Simulation summary

Within hybrid DFT (HSE06), CoMo2O10Sb2 (space group C2/c, #15) is found to have a highest Co on-site moment magnitude within atom-centered spheres of 2.62 μ_B.